Simulation summary

Q: What does RPBE//r²SCAN+rVV10 give for the reaction H2O(g) → O(surface) + H2(g) on initially bare RuAl(110), after adsorbing 8.0 O per nm² (1.00 nm² cell) (remark: r2SCAN+rVV10 missed its lab check; a rebuilt layer, which a real surface needn't reach; r2SCAN+rVV10's magnetism here may be an artefact)?
A: The mean energy change of the reaction on going from zero to this coverage is -0.77 eV.

Task: estimate the r²SCAN result for an O atom (bonded to 3 In; 2.97 Å from the defect) at an O vacancy holding two H (charge 0; as two H on metals; the missing O was bonded to 3 In and 1 Ga; nearest metals Ga at 1.8 Å, In at 2.3 Å, In at 2.7 Å, In at 2.7 Å and In at 3.4 Å) in amorphous In-Ga-Zn oxide (In:Ga:Zn = 3:1:1) (remark: not checked against measurements; a learned potential made the glass; with the core hole its sign may differ).
Answer: initial-state ΔBE(O 1s) vs. the O mean in the defect-free film -0.56 eV and O 1s BE shift (initial state only, same atom, defective minus pristine) -0.12 eV

Task: estimate the r²SCAN+rVV10 with HSE06 band edges result for a Ga_{Mo} center in 3R-MoS2 (remark: this method missed its lab check).
Answer: ε(0/1-) − E_v 0.42 eV, E_c − ε(0/1-) 1.01 eV, ε(1-/2-) − E_v 0.90 eV and E_c − ε(1-/2-) 0.53 eV

Task: estimate the r²SCAN+rVV10 result for the reaction N-SiH(NMe2)2* + N2H4 → N-SiH(NMe2)(NHNH2)* + HNMe2 (co-reactant's ligand exchange; following N-H* + SiH(NMe2)3 → N-SiH(NMe2)2* + HNMe2; the grafted Si is bonded to one NH of the surface) on beta-Si3N4 (0001) surface, 6.0 NH2/nm² + 6.0 NH/nm² (1.50 nm² supercell).
Answer: formed Si-N bond length in the final state (FS) 1.71 Å

Q: What does optB88-vdW//rev-vdW-DF2 give for AlO adsorbed on the Mo(321) surface (remark: the same calculation in rev-vdW-DF2 missed its lab check)?
A: The reaction energy of formation from solid aluminum, gaseous H2O and gaseous H2 is -3.37 eV.

Q: What does scalar-relativistic LDA give for a neutral N atom interacting with a neutral Ca atom in vacuum (ΔE = E_pair − ΣE_atom, lowest electronic state identified) (remark: not checked against measurements)?
A: The energy relative to the separated atoms at R = 0.35 Å is 914.9 eV, the energy relative to the separated atoms at R = 0.4 Å is 662.3 eV, the energy relative to the separated atoms at R = 0.45 Å is 496.0 eV, the energy relative to the separated atoms at R = 0.6 Å is 216.3 eV, the energy relative to the separated atoms at R = 0.7 Å is 120.3 eV and the energy relative to the separated atoms at R = 0.8 Å is 66.59 eV.

Task: estimate the r²SCAN-D4//PBE0-D3(BJ) result for the gas-phase reaction PtCl2(PMe3)2 → PtCl2(PMe3) + PMe3 (remark: not checked against measurements).
Answer: BDE_298 204.2 kJ mol⁻¹

Q: What does r²SCAN+rVV10 give for wurtzite-structure GaN containing 8.33 at.% beryllium and 8.33 at.% titanium relative to total cations (no applied stress, one SQS realization with cell contents Ga40Be4Ti4N48) (remark: this method missed its lab check)?
A: The optical dielectric constant normal to the c-axis is 5.65 and the ε_∞ parallel to c is 5.92.

Q: What does DD-PBE0 on HSE06 geometries give for Cu_{Zn}-H_{i} in B4 ZnO (charge +1, spin 1/2, about Cs symmetry, nucleus: O with 4 Zn at 1.97 to 1.98 Å, 5.14 Å from the atom with the most spin)?
A: The isotropic hyperfine parameter a for ¹⁷O is -1.50 MHz, the oxygen-17 anisotropic hyperfine constant b, defined by A∥ = a + 2b is -0.85 MHz, the ¹⁷O quadrupolar coupling constant C_Q is -0.54 MHz and the net spin within the atom's Voronoi cell is 0.004 electrons.

Task: estimate the ωB97X-D3(BJ) result for gaseous TiCl3(acac) (name: (acetylacetonato)trichlorotitanium).
Answer: net Hirshfeld charge on the Ti atom 0.46 e, Hirshfeld q_min(Cl) -0.19 e, maximum Cl partial atomic charge (Hirshfeld) -0.16 e and Hirshfeld charge of the acetylacetonate ligand 0.06 e

Q: What does LAK on r²SCAN geometries give for an O atom (bonded to 2 In and 1 Ga; 2.83 Å from the defect) at an O vacancy (charge +2; the missing O was bonded to 1 Ga and 2 Zn; nearest metals Zn at 2.4 Å, Zn at 2.5 Å, Ga at 2.7 Å, In at 2.9 Å and Ga at 3.4 Å) in amorphous 5:1:3 indium-gallium-zinc oxide (remark: such values missed their lab check; a learned potential made the glass)?
A: The ¹⁷O NMR quadrupolar coupling parameter C_Q is 5.06 MHz.

Task: estimate the r²SCAN result for an unsupported 0.84-nm-thick nanosheet with (001) faces, made of NiSi [Pnma, No. 62] (12 atomic layers, Si termination top and bottom, bulk-truncated d_12(Si–Ni) = 0.59 Å, ordered F adatoms (5.9 nm⁻²) on the top face only, 300 K, I ∥ [010]) (remark: not checked against measurements).
Answer: ballistic Landauer conductance per unit width at μ − E_F = -0.2 eV 6.32 G₀/nm, ballistic Landauer conductance per unit width at μ − E_F = -0.1 eV 6.02 G₀/nm, ballistic Landauer conductance per unit width at μ − E_F = +0.1 eV 6.14 G₀/nm and ballistic Landauer conductance per unit width at μ − E_F = +0.2 eV 6.22 G₀/nm

Task: estimate the transition-state theory on rev-vdW-DF2//r²SCAN+rVV10 result for the etch step (*Si)SiF3 + HF(g) → *SiH + SiF4(g) (HF breaking the last Si-Si back bond; once the site has reacted with 2 F2) on (2×1) Si(100) with F on every dimer atom, one each (1.18 nm² supercell) (remark: r2SCAN+rVV10 missed its lab check on barriers).
Answer: log10 of the rate of passing over the activation barrier in s⁻¹ per available site, gas reactant at 1 Torr, 25 °C -18.6, log10 of the rate of passing over the activation barrier in s⁻¹ per available site, gas reactant at 1 Torr, 250 °C -9.6, log10 of the rate of passing over the activation barrier in s⁻¹ per available site, gas reactant at 1 Torr, 600 °C -4.7 and log10 of the kinetic constant in s⁻¹ for the adsorbed molecule passing over the barrier at 25 °C -11.5

Task: estimate the r²SCAN + defect scattering theory result for a Br_{Al} center in Al [Fm-3m, No. 225].
Answer: dilute-limit defect resistivity per at.% 4.87 μΩ cm per at.%

Task: estimate the r²SCAN with HSE06 band edges result for an Au_{C} center in 4H-SiC [P63mc, No. 186] (site 2b, first shell 4 × Si at 1.88 Å on average, in the dopant's best-case growth limit, with Au at -0.02 eV and C at -0.59 eV versus their elemental reference phases) (remark: not converged with the cell's size; an unsure finite-size correction; not checked against measurements).
Answer: formation energy in the +3 charge state with the Fermi level at the valence band maximum 1.74 eV

Task: estimate the r²SCAN result for an O atom (bonded to 3 In and 1 Zn; 3.28 Å from the defect) at interstitial H (charge +1; as a hydroxyl; nearest metals In at 2.6 Å, Zn at 2.6 Å, In at 2.7 Å, In at 3.1 Å and In at 3.2 Å) in amorphous ternary oxide containing indium and zinc in a mole ratio of 2 to 1 (remark: not checked against measurements; a learned potential made the glass; includes a lasting rearrangement of the glass; without the cell's charged background, about 0.2 eV higher per unit of positive charge; with the core hole its sign may differ).
Answer: initial-state ΔBE(O 1s) vs. the O mean in the defect-free film 0.91 eV and O 1s BE shift (initial state only, same atom, defective minus pristine) 0.12 eV

Task: estimate the RPBE-D3//r²SCAN+rVV10 result for SiMe3Cl adsorbed on bare amorphous InGaZnO4 (molecular adsorption, coverage 0.86 nm⁻²) (remark: not checked against measurements; one small patch, and a learned potential made the glass; at best metastable, as a reacted form is lower in r2SCAN+rVV10).
Answer: electronic adsorption energy ΔE_ads, exothermic negative -1.03 eV

Q: What does r²SCAN give for an In atom (with a share of the trapped electrons; neighbours O at 2.16, 2.21 and 2.46 Å; nearest metal Ga at 3.00 Å; 1.43 Å from the defect) at an O vacancy (charge 0; the missing O was bonded to 3 In and 1 Ga; nearest metals In at 1.4 Å, Ga at 2.1 Å, In at 2.3 Å, In at 2.6 Å and Zn at 3.3 Å) in amorphous In-Ga-Zn oxide (In:Ga:Zn = 3:2:1) (remark: a learned potential made the glass; it may ionize in a larger cell)?
A: The increase in s-electron count within the atomic sphere relative to the same atom without the defect is 0.27.

Q: What does PBEsol on HSE06 geometries give for a V_{Ga} center in β-Ga2O3 (charge +1, spin 1, on the Ga site with 4 O at a mean 1.84 Å, about C1 symmetry, nucleus: Ga with 4 O at 1.80 to 1.99 Å, 6.39 Å from the atom with the most spin) (remark: a lower, rearranged state exists; the state is in doubt; the isotropic part lacks core polarization)?
A: The isotropic hyperfine parameter a(⁶⁹Ga) is -16.1 MHz and the ⁶⁹Ga anisotropic hyperfine parameter b (A∥ = a + 2b) is 0.72 MHz.

Q: What does r²SCAN on r²SCAN+rVV10 geometries give for a surface Ru atom (bonded to 9 Ru, and to N of the adsorbate; 1.2 Å below the adsorbate-free surface's top heavy atom) beside intact adsorbed benzotriazole on Ru(0001) slab with an ordered (2×2) overlayer of O adatoms in threefold hcp positions (¼ monolayer) (adsorbed at an areal density of 0.99/nm²)?
A: The Bader charge on Ru in the ground state is 0.16 e and the final-state partial charge on Ru from Bader analysis, including the charge of the core hole is -0.15 e.

Q: What does LAK give for rock-salt LuS [Fm-3m, No. 225] (remark: not checked against measurements)?
A: The resistivity–mean free path product, constant-λ approximation is 9.37 ×10⁻¹⁶ Ω m².

Q: What does ωB97M-V//ωB97X-D3(BJ) give for the gas-phase reaction HfCp2Cl2 + SiF(OH)(OSiH3)2 → Hf(OSiF(OSiH3)2)Cp2Cl + HCl (second reactant: a molecular model of a silanol beside a fluoride; surface modeled: silica)?
A: The Eckart transmission coefficient for the highest-energy transition state at 100 °C is 1, the Eckart transmission coefficient for the highest-energy transition state at 200 °C is 1, the Eckart transmission coefficient for the highest-energy transition state at 300 °C is 1 and the Eckart transmission coefficient for the highest-energy transition state at 400 °C is 1.

Task: estimate the harmonic transition-state theory on rev-vdW-DF2 result for the reaction Al(CH3CH(CH2)CH3)(CH2CHCH2)* → Al(CH2CHCH2)* + CH3CH(CH2)CH3* on Al/Ir-terminated IrAl(110) (remark: this method missed its lab check on barriers).
Answer: log10 of the forward rate constant in s⁻¹ at 200 °C 2.9, log10 of the forward rate constant in s⁻¹ at 300 °C 4.6, log10 of the forward rate constant in s⁻¹ at 400 °C 5.7 and log10 of the site-normalized backward rate constant in s⁻¹ at unit coverages, 300 °C 7.9

Task: estimate the RPBE on rescaled r²SCAN geometries result for the B-C pair (interstitial B and interstitial C) in Cu [Fm-3m] (108-site supercell, 2.87 Å apart, sharing 2 host neighbours, B beside 6 Cu, C beside 6 Cu) (remark: not checked against measurements; the lone B has another site of nearly the same energy).
Answer: binding energy (positive for attraction) -0.191 eV